First-principles data

[r²SCAN] Fe2Pt3 [Fdd2], (010) surface, 9.7 Å film: computed E_gap = 0.00 eV
[HSE06] monoclinic Ta4WC5 [C2/m], (100) slab, 13.5 Å thick film: computed E_gap = 0.00 eV
[HSE06] Au5Cu4, (001) film, about 7 Å thick, with Ag for the outermost Au: computed E_gap = 0.00 eV
[r²SCAN] orthorhombic Ca2CdAsSb [Cmc21]: computed E_gap = 1.10 eV
[TASK] tetragonal Ta2Nb [I4/mmm], (100) slab, 11.5 Å thick film: computed E_gap = 0.00 eV
[r²SCAN] LaSc5Zn4, thin (101)-oriented layer, ~10 Å thick, indexed on the ordered crystal's axes, outermost Sc replaced by Hf: computed E_gap = 0.00 eV
[HSE06] monoclinic Au2CuSn4 [C2/m], (001) slab, 5.9 Å thick film: computed E_gap = 0.00 eV
[LDA] monoclinic GeSbTe3 [P21/m], nanosheet, 1-layer-thick film: computed E_gap = 0.00 eV
[PBEsol] rhombohedral KBiTe2 [R-3m]: computed E_gap = 1.08 eV
[HSE06] TaNi2Al3 [P4/mmm]: computed E_gap = 0.00 eV
[HSE06] Hg5SeTe4 [I-4], (100) surface, 15.3 Å film: computed E_gap = 1.30 eV
[PBEsol+DMFT] orthorhombic FeCo6Ni5 [Immm]: computed E_gap = 0.00 eV
[r²SCAN] RhNiP [P4/nmm], (100) surface, 5.2 Å film: computed E_gap = 0.00 eV
[r²SCAN] Ag2AuIn [Fm-3m]: computed E_gap = 0.00 eV
[HSEsol] KCrO2 [P63/mmc], (11-20) surface, 4.6 Å film (remark: not the ground state): computed E_gap = 1.87 eV
[r²SCAN] Mn2CoNi3Au2N [Fmm2]: computed E_gap = 0.00 eV
[HSE12s] Ta4AlSi [I422], (100) surface, 9.3 Å film: computed E_gap = 0.00 eV
[HSE06] Sr2SbBr, thin (001)-oriented layer, parent-cubic {100} orientation, thickness of about 10 Å, with replacement of the outermost antimony by arsenic: computed E_gap = 1.68 eV
[HSE06] AgSnMnTe3 [P21/m], (010) surface, 8.1 Å film: computed E_gap = 0.00 eV
[HISS] cubic Y6In2C [Fm-3m], (111) slab, 11.2 Å thick film: computed E_gap = 0.00 eV
[PBEsol] triclinic MgGa2S2Se2 [P1]: computed E_gap = 2.18 eV
[HSE06] Sn2Pb3Se5S [C2/m]: computed E_gap = 0.00 eV
[r²SCAN] tetragonal CuAgO2 [I4122]: computed E_gap = 0.00 eV
[HSEsol+SOC] HfO2 [Pbcn], (010) surface, 11.4 Å film: computed E_gap = 5.65 eV; vs lab value: bulk HfO2 (amorphous): band gap 5.7 eV (electron energy loss spectroscopy)